Computed values

a Se vacancy with added 2 F near the interface of amorphous Al2O3 on monolayer WSe2, 1.6 Å into the monolayer WSe2 from interface 1 by HISS (remark: one site in one model; the passivant doesn't stay bonded at the defect; not checked against measurements) -> binding energy (positive if bound) relative to 2 free F atoms (Fermi level at the CBM of monolayer WSe2) 9.72 eV
an O vacancy with added 2 F near the interface of monoclinic HfO2(001) on amorphous SiO2, 0.7 Å into the monoclinic HfO2 from interface 1 by DFT-r2SCAN (remark: one site in one model; not checked against measurements) -> total energy gain from adding 2 free F atoms, charge state +1 throughout 9.31 eV, total energy gain from adding 2 free F atoms, charge state 0 throughout 12.59 eV, binding energy (positive if bound) relative to 2 free F atoms (Fermi level at mid-gap of monoclinic HfO2) 10.24 eV, binding energy (positive if bound) relative to 2 free F atoms (Fermi level at the CBM of monoclinic HfO2) 12.59 eV